Calculated properties

formula, functional, nearest-neighbor Ni distance at the lowest-energy site [Å], zad − z_top(clean) at the lowest-energy site [Å], Bader charge at the preferred adsorption site [e], absolute Hirshfeld spin moment of the adatom at its most stable site [Bohr magnetons]
individual Mg atom on an uncovered NiAl(110) substrate, r²SCAN+rVV10, 2.49, 1.89, 1.21, 0.00
Hf_1 on Ni(100), RPBE, 2.43, 1.66, 1.10, 0.23